Computed values

HSE gives an Al atom (bonded to 3 O at 1.79 to 2.00 Å and 1 N at 1.89 Å; 2.2 Å from the defect's centre; 1.1 Å into the amorphous Al2O3 from the interface at the N face (000-1) of Al0.25Ga0.75N) at an O vacancy (charge +2; 1.7 Å into the amorphous Al2O3 from the interface at the N face (000-1) of Al0.25Ga0.75N) in a stack of Al2O3-covered Al0.25Ga0.75N(0001) (remark: one small model of the interface; the glass has partly ordered; includes a wider rearrangement of the stack) a ground-state intrinsic atomic orbital (IAO) charge on the aluminum atom of 1.29 e.
LC-ωPBE + transition-state theory with a kT/h prefactor gives a threefold-coordinated Si atom with one dangling bond and three C neighbours, near the interface between SiO2 and 4H-SiC(1-100) (0.2 Å into the 4H-SiC from interface 1, total charge 0, reaction: Si• + H2O → Si-OH + H) (remark: one path at one site in one model; not checked against measurements) a decadic logarithm of the forward rate constant in 1/s, corrected for zero-point energy, at 125 °C of -2.5 and a decadic logarithm of the forward rate constant in 1/s, corrected for zero-point energy, at 400 °C of 4.0.